amorphous 3:1:1 indium-gallium-zinc oxide, O atom (neighbours Ga at 1.86 Å (which has 4 O), Zn at 1.92 Å (4 O), In at 2.09 Å (6 O); 2.47 Å from the defect) at an O vacancy holding two H (charge 0; as two H on metals; the missing O was bonded to 1 In and 2 Ga; nearest metals Ga at 2.0 Å, Ga at 2.2 Å, In at 2.7 Å, In at 3.4 Å and In at 3.6 Å)
functional: HSE06 on r2SCAN geometries
remark: such values missed their lab check; a learned potential made the glass
quadrupole coupling C_Q of ¹⁷O: 4.09 MHz
field-gradient asymmetry η: 0.50

amorphous In-Ga mixed oxide with a molar In-to-Ga ratio of 1:2, O atom (bonded to 2 In and 1 Ga at 1.80 to 2.16 Å), melt-quench model no. 4, without defects
functional: r²SCAN
remark: such values missed their lab check; a learned potential made the glass
quadrupole coupling C_Q of ¹⁷O: 4.30 MHz
field-gradient asymmetry η: 0.36